Simulation summary

At the LDA level, As substituting for Sb (site 1 of 2) in Ca8Sb5Te (space group I-4) (1 in 10) (remark: doubtful: it includes the strain energy of another functional's geometry) shows a substitution energy E_sub of -0.23 eV.
At the r2SCAN level, N at the O position (NO) in CsCOF3 (space group P21/c, No. 14) (1 in 4) shows a substitution energy E_sub of 5.18 eV.
At the r2SCAN level, Pb substituting for Bi (next to 1 Bi, 6 Ca and 1 Zn) in Ca2Zn2Bi3 (space group P-1) (1 in 12) shows a substitution energy E_sub of 0.38 eV.
At the PET-MAD-S 1.6 (machine-learned potential) level, Mo at the Nb position (MoNb) (12-fold site) in Nb5Te4 (space group I4/m, No. 87) (1 in 15) (remark: doubtful: a reported test of magnetic order or of stability may not show what is said of it) shows a substitution energy E_sub of 0.30 eV.